Simulation summary

Crystal, Symmetry, Case, Theory, Remark, "r_min(Cr–F), charge state q = +6 [Å]", "r_min(Cr–F), charge state q = +3 [Å]", "r_min(Cr–F), charge state q = +2 [Å]", "r_min(Cr–F), charge state q = +1 [Å]", "r_min(Cr–F), charge state q = 0 [Å]", "r_min(Cr–F), charge state q = -1 [Å]"
rutile MgF2, "P4_2/mnm, tetragonal", interstitial chromium, DD-RSH-CAM, this charge state isn't settled, 1.78, 1.84, 1.89, 2.01, 1.87, 2.11